{"compound": "gaseous Si(GeH3)Cl3", "system": "name: trichloro(germyl)silane", "method": "CCSD(T)//ωB97X-D3(BJ)", "vertical IE [eV]": 10.61}
{"compound": "gaseous SnMe(OH)3", "system": "name: trihydroxo(methyl)tin", "method": "ωB97M-V//ωB97X-D3(BJ)", "remark": "not checked against measurements", "vertical IE [eV]": 10.82, "IP_ad [eV]": 9.98, "electron affinity (adiabatic) [eV]": 0.44, "anion vertical detachment energy [eV]": 2.05}
{"compound": "gaseous IrH(CO)4", "system": "name: tetracarbonylhydridoiridium", "method": "B2GP-PLYP-D3(BJ)//ωB97X-D3(BJ)", "remark": "not checked against measurements", "vertical IE [eV]": 9.22, "IP_ad [eV]": 8.36, "electron affinity (adiabatic) [eV]": 0.54, "anion vertical detachment energy [eV]": 1.69}
{"compound": "gaseous SiCl3(Me-amd)", "system": "name: trichloro(N,N'-dimethylacetamidinato)silane", "method": "ωB97M-V//ωB97X-D3(BJ)", "remark": "not checked against measurements", "vertical IE [eV]": 8.91, "IP_ad [eV]": 8.48, "electron affinity (adiabatic) [eV]": 0.30, "anion vertical detachment energy [eV]": 1.75}
{"compound": "gaseous ZrOF2", "system": "name: difluorooxozirconium", "method": "B2GP-PLYP-D3(BJ)//ωB97X-D3(BJ)", "remark": "not checked against measurements", "vertical IE [eV]": 11.61, "IP_ad [eV]": 10.69, "EA (vertical) [eV]": 1.46, "electron affinity (adiabatic) [eV]": 1.62, "anion vertical detachment energy [eV]": 1.69}
{"compound": "gaseous HNiPr2", "system": "name: diisopropylamine", "method": "B2GP-PLYP-D3(BJ)//ωB97X-D3(BJ)", "vertical IE [eV]": 8.41, "IP_ad [eV]": 7.70}
{"compound": "gaseous SnH(OH)2", "system": "name: hydridodihydroxotin", "method": "ωB97M-V//ωB97X-D3(BJ)", "remark": "not checked against measurements", "vertical IE [eV]": 8.65, "IP_ad [eV]": 7.65, "EA (vertical) [eV]": 1.68, "electron affinity (adiabatic) [eV]": 2.39, "anion vertical detachment energy [eV]": 3.13}
{"compound": "gaseous Ti(NH2)3", "system": "name: triamidotitanium", "method": "B2GP-PLYP-D3(BJ)//ωB97X-D3(BJ)", "remark": "not checked against measurements", "vertical IE [eV]": 6.35, "IP_ad [eV]": 6.26}
{"compound": "gaseous ZnCl2(PH3)", "system": "name: dichloro(phosphine)zinc", "method": "PBE0-D3(BJ)//ωB97X-D3(BJ)", "remark": "not checked against measurements", "vertical IE [eV]": 10.02, "AEA (anion consists of loosely bound fragments) [eV]": 0.86, "anion VDE (anion is a weakly bound complex of fragments) [eV]": 2.56}
{"compound": "gaseous SiCl2(OH)", "system": "name: dichloro(hydroxo)silicon", "method": "r2SCAN-D4//ωB97X-D3(BJ)", "remark": "not checked against measurements", "vertical IE [eV]": 8.91, "IP_ad [eV]": 7.63, "EA (vertical) [eV]": 1.22, "electron affinity (adiabatic) [eV]": 2.33, "anion vertical detachment energy [eV]": 3.32}
{"compound": "gaseous PdH", "system": "name: palladium monohydride", "method": "r2SCAN-D4//ωB97X-D3(BJ)", "remark": "not checked against measurements", "vertical IE [eV]": 8.88, "IP_ad [eV]": 8.85, "EA (vertical) [eV]": 1.28, "electron affinity (adiabatic) [eV]": 1.29, "anion vertical detachment energy [eV]": 1.28}
{"compound": "gaseous Si(OMe)3", "system": "name: trimethoxosilicon", "method": "ωB97M-V//ωB97X-D3(BJ)", "remark": "not checked against measurements", "vertical IE [eV]": 7.52, "IP_ad [eV]": 5.95, "EA (vertical) [eV]": 0.58, "electron affinity (adiabatic) [eV]": 1.53, "anion vertical detachment energy [eV]": 2.36}
{"compound": "gaseous PtI", "system": "name: platinum monoiodide", "method": "r2SCAN-D4//ωB97X-D3(BJ)", "remark": "not checked against measurements; includes a large, rough spin-orbit shift", "vertical IE [eV]": 8.47, "electron affinity (adiabatic) [eV]": 2.34}
{"compound": "gaseous ClOF", "system": "name: fluorooxochlorine", "method": "B2GP-PLYP-D3(BJ)//ωB97X-D3(BJ)", "remark": "not checked against measurements", "vertical IE [eV]": 10.97, "IP_ad [eV]": 10.80, "EA (vertical) [eV]": 0.45, "electron affinity (adiabatic) [eV]": 3.00, "anion vertical detachment energy [eV]": 4.20}
{"compound": "gaseous TaO(OMe)2", "system": "name: dimethoxooxotantalum", "method": "ωB97M-V//ωB97X-D3(BJ)", "remark": "not checked against measurements", "vertical IE [eV]": 7.77, "IP_ad [eV]": 7.29, "EA (vertical) [eV]": 0.89, "electron affinity (adiabatic) [eV]": 1.02, "anion vertical detachment energy [eV]": 1.14}
{"compound": "gaseous TaMeCl4", "system": "name: tetrachloro(methyl)tantalum", "method": "r2SCAN-D4//ωB97X-D3(BJ)", "remark": "not checked against measurements", "vertical IE [eV]": 10.37, "IP_ad [eV]": 8.87, "EA (vertical) [eV]": 1.73, "electron affinity (adiabatic) [eV]": 1.99, "anion vertical detachment energy [eV]": 2.24}
{"compound": "gaseous P(OMe)", "system": "name: methoxophosphorus", "method": "B2GP-PLYP-D3(BJ)//ωB97X-D3(BJ)", "remark": "not checked against measurements", "vertical IE [eV]": 8.19, "IP_ad [eV]": 7.87, "EA (vertical) [eV]": 0.45, "electron affinity (adiabatic) [eV]": 0.57, "anion vertical detachment energy [eV]": 0.66}
{"compound": "gaseous WF3", "system": "name: tungsten trifluoride", "method": "B2GP-PLYP-D3(BJ)//ωB97X-D3(BJ)", "remark": "not checked against measurements; a ground state's spin is unsure", "vertical IE [eV]": 9.00, "EA (vertical) [eV]": 1.23, "electron affinity (adiabatic) [eV]": 1.25}
{"compound": "gaseous H2CN", "system": "name: methaniminyl radical", "method": "CCSD(T)//ωB97X-D3(BJ)", "remark": "not checked against measurements", "vertical IE [eV]": 10.55, "IP_ad (cation rearranges during geometry optimization) [eV]": 7.37, "EA (vertical) [eV]": 0.32, "anion vertical detachment energy [eV]": 0.53}
{"compound": "gaseous GaMe2(NC4H8)", "system": "name: dimethyl(pyrrolidino)gallium", "method": "B2GP-PLYP-D3(BJ)//ωB97X-D3(BJ)", "vertical IE [eV]": 7.82}
{"compound": "gaseous GeHF", "system": "name: fluorogermylene", "method": "B2GP-PLYP-D3(BJ)//ωB97X-D3(BJ)", "vertical IE [eV]": 9.90}
{"compound": "gaseous FeO", "system": "name: iron monoxide", "method": "CCSD(T)//ωB97X-D3(BJ)", "vertical IE [eV]": 8.48, "IP_ad [eV]": 8.47}
{"compound": "gaseous Mo(PhEt)", "system": "name: (ethylbenzene)molybdenum", "method": "PBE0-D3(BJ)//ωB97X-D3(BJ)", "remark": "not checked against measurements", "vertical IE [eV]": 5.66, "IP_ad [eV]": 5.67, "EA (vertical) [eV]": 0.49, "electron affinity (adiabatic) [eV]": 0.54, "anion vertical detachment energy [eV]": 0.51}
{"compound": "gaseous AlMe2(Me-amd)", "system": "name: (N,N'-dimethylacetamidinato)dimethylaluminium", "method": "r2SCAN-D4//ωB97X-D3(BJ)", "remark": "not checked against measurements", "vertical IE [eV]": 7.75, "IP_ad [eV]": 7.49}
{"compound": "gaseous SiH(NMe2)2", "system": "name: bis(dimethylamido)hydridosilicon", "method": "PBE0-D3(BJ)//ωB97X-D3(BJ)", "remark": "not checked against measurements", "vertical IE [eV]": 6.69, "IP_ad [eV]": 5.51, "EA (vertical) [eV]": 0.15, "electron affinity (adiabatic) [eV]": 0.92, "anion vertical detachment energy [eV]": 1.81}
{"compound": "gaseous Ru(acac)2(CO)", "system": "name: bis(acetylacetonato)(carbonyl)ruthenium", "method": "B2GP-PLYP-D3(BJ)//ωB97X-D3(BJ)", "remark": "not checked against measurements", "vertical IE [eV]": 7.28, "IP_ad [eV]": 7.00, "electron affinity (adiabatic) [eV]": 1.17, "anion vertical detachment energy [eV]": 2.29}
{"compound": "gaseous InMe2(SiCl3)", "system": "name: dimethyl(trichlorosilyl)indium", "method": "B2GP-PLYP-D3(BJ)//ωB97X-D3(BJ)", "remark": "not checked against measurements", "vertical IE [eV]": 9.00, "IP_ad [eV]": 8.12, "EA (vertical) [eV]": 0.60, "electron affinity (adiabatic) [eV]": 1.25, "anion vertical detachment energy [eV]": 2.09}
{"compound": "gaseous Zn(NHtBu)", "system": "name: (tert-butylamido)zinc", "method": "r2SCAN-D4//ωB97X-D3(BJ)", "remark": "not checked against measurements", "vertical IE [eV]": 7.47, "EA (vertical) [eV]": 1.05, "electron affinity (adiabatic) [eV]": 1.21, "anion vertical detachment energy [eV]": 1.50}
{"compound": "gaseous TaI2", "system": "name: tantalum diiodide", "method": "ωB97M-V//ωB97X-D3(BJ)", "remark": "not checked against measurements; a ground state's spin is unsure", "vertical IE [eV]": 7.62, "IP_ad [eV]": 7.39, "electron affinity (adiabatic) [eV]": 2.05}
{"compound": "gaseous TiCpMe", "system": "name: (cyclopentadienyl)(methyl)titanium", "method": "PBE0-D3(BJ)//ωB97X-D3(BJ)", "remark": "not checked against measurements", "vertical IE [eV]": 6.27, "IP_ad [eV]": 6.15, "EA (vertical) [eV]": 0.26}
{"compound": "gaseous SnCl2Br2", "system": "name: dibromodichlorotin", "method": "B2GP-PLYP-D3(BJ)//ωB97X-D3(BJ)", "remark": "not checked against measurements", "vertical IE [eV]": 11.06, "IP_ad [eV]": 10.49, "EA (vertical) [eV]": 1.51, "electron affinity (adiabatic) [eV]": 2.58, "anion vertical detachment energy [eV]": 3.59}
{"compound": "gaseous Ta(GeH3)Cl4", "system": "name: tetrachloro(germyl)tantalum", "method": "r2SCAN-D4//ωB97X-D3(BJ)", "remark": "not checked against measurements", "vertical IE [eV]": 9.26, "IP_ad (cation rearranges during geometry optimization) [eV]": 8.18, "EA (vertical) [eV]": 1.86, "electron affinity (adiabatic) [eV]": 2.26, "anion vertical detachment energy [eV]": 2.60}